Simulation summary

SnAg<sub>2</sub>Sr<sub>2</sub> (No. 127) by r2SCAN → Sr 4d contribution to N(E<sub>F</sub>) in states per eV per Sr atom 0.40, Ag 4d contribution to N(E<sub>F</sub>) in states per eV per Ag atom 0.026, Sn 5s contribution to N(E<sub>F</sub>) in states per eV per Sn atom 0.031, Sn 5p contribution to N(E<sub>F</sub>) in states per eV per Sn atom 0.62
PdSrSi<sub>3</sub> (No. 107) by r2SCAN → ρ × λ (worst axis) 22.0 ×10⁻¹⁶ Ω m²
Ag<sub>2</sub>RhMg<sub>8</sub> (No. 71) by r2SCAN (remark: metallic, and in good metals electrons carry most of the heat) → B/G ratio 1.93, longitudinal sound velocity 4.95 km s⁻¹, shear wave velocity 2.74 km s⁻¹, Debye sound velocity v<sub>D</sub> 3.05 km s⁻¹, Debye temperature 340 K, theoretical minimum κ<sub>L</sub> 0.81 W/mK
Pd<sub>2</sub>P (No. 225) by r2SCAN → R at λ = 450 nm 28 %, R at λ = 550 nm 47 %, R at λ = 633 nm 61 %, R at λ = 650 nm 63 %
Sn<sub>2</sub>AgCa<sub>8</sub> (No. 12) by r2SCAN → R at λ = 450 nm 48 %, R at λ = 550 nm 47 %, R at λ = 633 nm 50 %, R at λ = 650 nm 49 %
C<sub>20</sub>H<sub>13</sub>ClO<sub>3</sub> (No. 2) by r²SCAN+rVV10 shifted to the HSE06 gap → refractive index at 589 nm at 44° to the c axis 1.70, n(589 nm) at 30° from the a axis 1.93, refractive index at 589 nm at 46° to the c axis 1.99
RaAc2Mn2O7 (I4/mmm) by r²SCAN+U → abs(m<sub>spin</sub>) on Mn (SOC) 3.56 Bohr magnetons, net spin moment with SOC 8.00 μB per formula unit
VZrO<sub>4</sub> (No. 13) by r²SCAN+U → stiffness matrix element C<sub>11</sub> 448 GPa, stiffness matrix element C<sub>12</sub> 145 GPa, stiffness matrix element C<sub>13</sub> 160 GPa, stiffness matrix element C<sub>22</sub> 304 GPa, stiffness matrix element C<sub>23</sub> 182 GPa, stiffness matrix element C<sub>33</sub> 419 GPa
YbMgPd (Pnma) by r2SCAN → occupation n_5d per Yb atom 1.9, E<sub>F</sub>-referenced center of mass of the occupied Yb 5d partial DOS -2.42 eV, occupation n_4f per Yb atom 13.7, E<sub>F</sub>-referenced center of mass of the occupied Yb 4f partial DOS -0.30 eV, occupation n_4d per Pd atom 9.5, E<sub>F</sub>-referenced center of mass of the occupied Pd 4d partial DOS -3.32 eV
InNi<sub>2</sub>As (No. 57) by r2SCAN (remark: metallic, and in good metals electrons carry most of the heat) → B/G ratio 3.04, longitudinal sound velocity 4.76 km s⁻¹, shear wave velocity 2.28 km s⁻¹, Debye sound velocity v<sub>D</sub> 2.56 km s⁻¹, Debye temperature 306 K, theoretical minimum κ<sub>L</sub> 0.84 W/mK
Ti<sub>7</sub>HfBa<sub>8</sub>O<sub>24</sub> (No. 107) by r2SCAN → average Bader charge of Ba 1.58 e, average Bader charge of Hf 2.65 e, average Bader charge of Ti 2.30 e, average Bader charge of O -1.31 e
C<sub>12</sub>H<sub>9</sub>ClMnN<sub>8</sub> (No. 2) by r²SCAN+rVV10 shifted to the HSE06 gap → static index of refraction (electronic only) 1.92, ion-clamped dielectric constant 3.69, refractive index n (λ = 589 nm) 2.02, long-wavelength refractive-index anisotropy 0.520, birefringence at 589 nm 0.642, absorption threshold for vertical transitions at α = 1 μm⁻¹ 2.33 eV
NiLaAs<sub>2</sub> (No. 63) by r2SCAN → ε″ (interband, 0.5 eV) 40, ε″ (interband, 0.75 eV) 27, ε″ (interband, 1 eV) 23, ε″ (interband, 1.25 eV) 19, ε″ (interband, 1.5 eV) 18, ε″ (interband, 2 eV) 18
CuCo<sub>5</sub> (No. 38) by r2SCAN → ρ × λ (worst axis) 10.7 ×10⁻¹⁶ Ω m², transport spin polarisation 77 %
CaLi<sub>2</sub>GeBr<sub>6</sub> (No. 15) by r²SCAN+rVV10 → size of the Ca NMR quadrupolar coupling C<sub>Q</sub> 0.466 MHz, highest pure quadrupole resonance frequency of calcium 0.100 MHz, electric field gradient (EFG) V<sub>zz</sub> at germanium nuclei -1.65 ×10²¹ V/m², Ge-site field-gradient asymmetry parameter 0.84, size of the Ge NMR quadrupolar coupling C<sub>Q</sub> 7.84 MHz, highest pure quadrupole resonance frequency of germanium 1.23 MHz
SrMgInAl2 (Imm2) by r2SCAN → average Bader charge of Sr 1.35 e, average Bader charge of Mg 1.43 e, average Bader charge of In -1.72 e, average Bader charge of Al -0.53 e
Mg<sub>2</sub>YLa (No. 123) by r2SCAN → real dielectric function ε<sub>1</sub>(633 nm) -7.4, imaginary relative permittivity (2nk) at 633 nm 18
CuTi<sub>4</sub>Si<sub>4</sub> (No. 12) by r2SCAN → avg. Bader vol. (Ti) 10.7 Å³, avg. Bader vol. (Cu) 14.1 Å³, avg. Bader vol. (Si) 18.3 Å³
Fe6Ni5Pd (Cmmm) by r2SCAN → d ln M/d ln V 0.51, bulk modulus 190 GPa
ZnKP<sub>3</sub>O<sub>9</sub> (No. 146) by r2SCAN → basal-plane hole effective mass 18 m_0, hole mass parallel to the c-axis 18 m_0
MgPt6Zn5 (Immm) by r2SCAN → C<sub>abs</sub>/V of a small sphere in water (400–700 nm) 20 μm²/μm³, C<sub>abs</sub>/V of a small sphere in water (700–1350 nm) 5.9 μm²/μm³
CuN<sub>4</sub>O<sub>10</sub> (No. 11) by r²SCAN+rVV10 → in-plane electron effective mass 21 m_0, electron DOS effective mass 15 m_0, effective DOS N<sub>c</sub> (T = 300 K) 1.5e+21 per cm³, spacing of the two lowest conduction bands in the spin channel of the CBM 0.18 eV, m<sub>h</sub>* 22 m_0, hole eff. mass (in-plane) 16 m_0
ZrAuZn (P63/mmc) by r2SCAN → occupation n_4d per Zr atom 3.4, E<sub>F</sub>-referenced center of mass of the occupied Zr 4d partial DOS -2.24 eV, occupation n_5d per Au atom 9.6, E<sub>F</sub>-referenced center of mass of the occupied Au 5d partial DOS -5.35 eV, occupation n_3d per Zn atom 9.9, E<sub>F</sub>-referenced center of mass of the occupied Zn 3d partial DOS -7.65 eV
Rh<sub>4</sub>NiNb<sub>4</sub> (No. 139) by r2SCAN → wavelength at the reflectance minimum 700 nm, reflectivity at the dip wavelength 59 %
HgSr (No. 221) by r2SCAN → Sr 4d contribution to N(E<sub>F</sub>) in states per eV per Sr atom 0.69, Hg 5d contribution to N(E<sub>F</sub>) in states per eV per Hg atom 0.012
AlBiK<sub>2</sub>Te<sub>4</sub> (No. 121) by r²SCAN+rVV10 → occupation n_3p per K atom 6.0, normalized first moment of the occupied K 3p projected density of states about the VBM -14.36 eV, occupation n_6s per Bi atom 2.0, normalized first moment of the occupied Bi 6s projected density of states about the VBM -10.97 eV, occupation n_6p per Bi atom 2.6, occupation n_3p per Al atom 1.8
C<sub>11</sub>H<sub>10</sub>Br<sub>2</sub>O<sub>3</sub> (No. 4) by r²SCAN+rVV10 → hull distance 302 meV/atom, cohesive energy (E<sub>coh</sub>) 4.77 eV atom⁻¹, density ρ 2.19 g/cc
aluminum chloride (No. 148) by r²SCAN+rVV10 → electron DOS effective mass 1.3 m_0, effective DOS N<sub>c</sub> (T = 300 K) 3.7e+19 per cm³, energy separation between the two lowest conduction bands 0.83 eV, m<sub>h</sub>* 4.3 m_0, valence-band density-of-states effective mass 18 m_0, effective density of states for holes at room temperature 1.8e+21 per cm³
K3Sm3NpS8 (R-3m) by HSE06 (remark: 4f levels left out) → calculated band gap 3.0 eV
BiAu<sub>2</sub>Mg (No. 123) by r2SCAN → ε″ (interband, 0.5 eV) 22, ε″ (interband, 0.75 eV) 17, ε″ (interband, 1 eV) 24, ε″ (interband, 1.25 eV) 26, ε″ (interband, 1.5 eV) 39, ε″ (interband, 2 eV) 30
PdSrO<sub>3</sub> (No. 167) by r2SCAN → electric field gradient (EFG) V<sub>zz</sub> at strontium nuclei 4.58 ×10²¹ V/m², Sr-site field-gradient asymmetry parameter 0.00, size of the Sr NMR quadrupolar coupling C<sub>Q</sub> 33.8 MHz, highest pure quadrupole resonance frequency of strontium 5.63 MHz, electric field gradient (EFG) V<sub>zz</sub> at oxygen nuclei 17.6 ×10²¹ V/m², O-site field-gradient asymmetry parameter 0.40
Zn<sub>2</sub>Mg<sub>6</sub>Ba (No. 123) by r2SCAN → ε″ (interband, 3 eV) 4.2, ε″ (interband, 5 eV) 1.4